crystal; symmetry; theory; remark; net spin moment [μ_B/atom]
Rb2SbCl6; I41/amd; HSEsol; -; 0.00
TlLuCo2O6; Pmc21; r2SCAN; -; 0.00
ZnMnO2; I-42d; r²SCAN+U; -; 0.00
Na5Sn6; P1; r2SCAN; -; 0.00
BaYCuCoO5; P4/mmm; r²SCAN+rVV10; -; 0.04
Rb2AgAuSe2; P2/m; r2SCAN; -; 0.00
LiZnGaP2; P-4m2; r²SCAN+rVV10; -; 0.00
Fe3Co3RhAs; R-3m; r2SCAN; -; 1.95
FeNb2O6; P42/mnm; r²SCAN+U; -; 0.00
BaAg(CN)3; P4/nmm; r2SCAN; -; 0.00
TaIr3B2; P6/mmm; PBE; -; 0.00
cadmium hafnate; I4/mcm; r²SCANh; -; 0.00
NaIr4CdGe4; P4/mmm; r2SCAN; -; 0.00
Ta3Te2Se4; P3m1; optB86b-vdW; -; 0.00
chalcopyrite TlAgSe2; -; r2SCAN; -; 0.00
Ti2B; I4/mcm; PBE; -; 0.00
YAl2Si2; P-3m1; PBE; -; 0.00
ZrTlB; P-6m2; r2SCAN; -; 0.00
tetragonal RbCrF3 perovskite; I4/mcm; r²SCAN+rVV10; -; 0.00
HfPt; Pnma; r2SCAN; -; 0.00
BaCaTiGeO6; R3m; r2SCAN; -; 0.00
Cu3AgP8; P-1; HSE06; -; 0.00
LiSi2BO6; C2; PBE; -; 0.00
RbSnF3; P63mc; PBEsol; -; 0.00
Ta2RhIrSn2; P-4m2; r²SCAN+rVV10; -; 0.00
Ba2SiSe4; Pnma; HSEsol; -; 0.00
Mn2Fe2Cu; P4/mmm; r2SCAN; -; 1.01
Na7Fe2O2F9; C2/m; r²SCAN+U; -; 0.00
CaSnP2Se6; P21; r²SCAN+rVV10; -; 0.00
Ba2HfP2S; P-3m1; r²SCAN+rVV10; -; 0.00
ScIr2B2; Fddd; r2SCAN; -; 0.00
Li8Fe2Pd9; P-3m1; r2SCAN; the magnetic order is undecided; 0.00